Calculated properties

With BEEF-vdW, we obtain for Pt at the Cu position (site 2 of 2) in MgCu2Zn10 (P-1) (1 in 4) (remark: doubtful: it includes the strain energy of another functional's geometry) a substitutional energy of -1.2 eV.
With DFT-r2SCAN, we obtain for a neutral K vacancy in KCu2TaSe4 (Pm) (32-atom cell) an avg. 1NN radial relaxation around the defect (+ outward, − inward) of 0.036 Å and a largest atomic shift in the host crystal of 0.241 Å.
Calculations on the (11-20) surface of KBiSTe (R3m) (6.4 Å film) with DFT-r2SCAN yield a γ_surf of 0.4 J m⁻².
With PET-MAD-S 1.6 (machine-learned potential), we obtain for Ba3Ru4Ga4 (I-43m) an E_f of -0.3 eV per atom.
Calculations on As substituting for S (site 4 of 4) in Y2MnS4 (Cmc21) (1 in 16) with DFT-HSE06 (remark: not the ground state) yield a substitutional energy of 3.0 eV.
With DFT-r2SCAN, we obtain for a neutral Fe antisite on the Ga site in FeCo5Ga2 (I4/mmm) (32-atom cell) an average DOS within approximately ±0.4 eV of the Fermi level of 0.604 states/eV per atom, a spin polarisation of the electronic states near the Fermi level of -49.77 %, a total magnetic moment per cell of 47.73 μB and a max. atomic spin moment ms of 3.072 μB.
Calculations on the (11-20) surface of Sr2BiI (R-3m) (7.3 Å film) with DFT-r2SCAN yield a γ_surf of 0.6 J m⁻².
Calculations on InSO3H (P-1) with DFT-r2SCAN yield a cell volume per atom of 13 Å³/atom.
Calculations on RuCoAl (F-43m) with rMS-RPBEl yield an average DOS within approximately ±0.4 eV of the Fermi level of 0.703 states/eV per atom, a spin polarisation of the electronic states near the Fermi level of -13.65 % and a max. atomic spin moment ms of 1.793 μB.
With DFT-PBEsol, we obtain for Ba2IrCuS4O2 (C2/m) (remark: doubtful: the cell and its end members may not have kept one structure) a Ba2IrCuO6–Ba2IrCuS6 mixing energy (I4/m endmembers as reference) of 36.30 meV per atom.
With DFT-HSE06, we obtain for Nb at the Zr position in Y3Zr2N4 (P-3m1) (1 in 8) an average DOS within approximately ±0.4 eV of the Fermi level of 0.285 states/eV per atom.
Calculations on Sr5Au2Ag (Fmmm) with optB86b-vdW yield an average DOS within approximately ±0.4 eV of the Fermi level of 0.647 states/eV per atom.